Within r2SCAN+rVV10, a free-standing (001) film of 6 cation layers cut from tetragonal (P42/nmc) HfO2 (indexed on a 3.6 × 3.6 × 5.2 Å cell, with 1 × (O replaced by 2 F) on each face per 25 Å² cell) (remark: not checked against measurements; the film left that phase as it relaxed, and what it became depends on the search) is found to have a surface excess energy per unit area, averaged over the top and bottom surfaces and referenced to the crystal and free HF and H₂O at 0 K of -0.105 J/m2, a ΔE vs. bulk m-phase (P21/c) and free HF and H₂O at 0 K of 100.1 meV per cation, a ΔE per O → 2 F exchange vs. the bare slab (HF in, H₂O out, negative if favorable) of -2.982 eV and an absolute vacuum-level difference between the two surfaces of 0.00 eV.

a free-standing (110) slab of tetragonal (P42/nmc) ZrO₂ with 6 cation layers (reference cell for hkl: 3.6 × 3.6 × 5.2 Å, adsorbate loading per face: 1 HCl per 26 Å²) was studied in LDA on r2SCAN+rVV10 geometries (remark: not checked against measurements; the film left that phase as it relaxed, and what it became depends on the search), where its slab energy in excess of the bulk crystal and free HCl at 0 K, divided by the total area of both surfaces equals 0.238 J/m2, its formation energy relative to monoclinic P21/c bulk and gas-phase HCl at 0 K equals 120.2 meV per cation and its reaction energy per HCl taken up by the bare film (negative if exothermic) equals -3.161 eV.

a free-standing (011) film of 8 cation layers cut from polar orthorhombic (Pca21) Hf0.5Zr0.5O2 (polar axis c, Hf and Zr in alternate planes, at -1.5% biaxial strain, bare, faces named by its polarization as cut) was studied in HSE06 on r2SCAN+rVV10 geometries (remark: not checked against measurements; the film left that phase as it relaxed, and what it became depends on the search), where its (E_slab − N·E_bulk)/(2A), with E_bulk at the same strain as the slab equals 1.198 J/m2, its E − E_bulk(monoclinic P21/c, unstrained) equals 424.1 meV per cation and its vacuum level on the side the polarization points toward minus that on the opposite side equals 0.00 eV.